Computed values

As1 Li1 Na1 Rb1 [R3m] by PET-OMat-S (machine-learned potential) (remark: without LO-TO splitting) => highest-frequency Γ mode without LO–TO splitting 297 cm-1
Ba3 O9 Pb1 Zr2 [P3̄m1], (0001) biaxial strain, ε = -2.25% by GGA-PBEsol => direction-averaged optical dielectric constant 5.057, isotropically averaged refractive index n(λ → ∞) 2.249, Δn (ne − no) 0.028
Pd [R-3m] by RPA@r2SCAN => structural energy difference ΔE relative to the fcc phase 84.53 meV atom⁻¹
AgErTe2 [R-3m] by MACE-MPA-0 (machine-learned potential) (remark: without LO-TO splitting) => highest-frequency Γ mode without LO–TO splitting 123 cm-1
MoN2 [P-6m2], -2% biaxial strain in the (0001) plane by GGA-PBEsol => strain energy 16.46 meV atom⁻¹, average in-plane normal stress (+ tensile, − compressive) -14.24 GPa
Al4 In1 N2 P3 [R3m] by DFT-LDA => polycrystalline shear modulus in the Voigt-Reuss-Hill approximation 48.82 GPa, Young's modulus E in the Hill approximation 127.0 GPa, elastic constant C11 172.4 GPa, elastic constant C12 73.82 GPa, elastic constant C13 58.98 GPa, elastic constant C33 230.4 GPa
Al3 Ga1 P3 Sb1 [Cm], uniaxial [010] strain of -2% by HSE06 hybrid DFT => cell parameter a 14.86 Å, unit cell dimension b 3.904 Å, cell length c 6.937 Å, mass density 3.408 g/cm³, mean nearest-neighbor separation 2.400 Å, d_min(Al–first shell) 2.358 Å
Ag1 Pt1 [P6̄m2] by DFT-LDA => DOS within ~0.2 eV of EF 0.394 states/eV per atom, average electron speed at the Fermi level 8.758 10⁵ m/s
InAlCl6 [C2], +0.5% biaxial strain in the (001) plane by HSE06+D3 => computed minimum direct band gap 5.378 eV, strain energy 0.197 meV atom⁻¹, average in-plane normal stress (+ tensile, − compressive) 0.376 GPa
C1 Ge3 Si4 [P4̄3m] by GGA-PBEsol => DOS within ~0.4 eV of EF 0.123 states/eV per atom, energy relative to the composition-weighted average of SiC and SiGe in their F4̄3m forms 257.4 meV atom⁻¹
Al1 Ni1 Ru1 Ta1 [P4mm] by DFT-LDA (remark: doubtful: it includes the strain energy of another functional's geometry) => ΔEf -0.4 eV per atom
Ta2W7 [P-3m1] by GGA-PBEsol => bulk elastic modulus 299 GPa
B1 C2 Zr6 [P3̄1m] by HSE06 hybrid DFT => V/N 18 Å³/atom
Ge3SnTe4 [I-42m], on the lattice of Cd3SnTe4 by GGA-PBEsol (remark: without LO-TO splitting) => highest-frequency Γ mode without LO–TO splitting 143 cm-1
Si5CGe4 [R3m] by r2SCAN+SOC (remark: doubtful: it includes the strain energy of another functional's geometry) => ΔEf 0.2 eV per atom
Au1 V1 [P4/nmm], under an applied pressure of 16 GPa by revTPSS => V/N 14 Å³/atom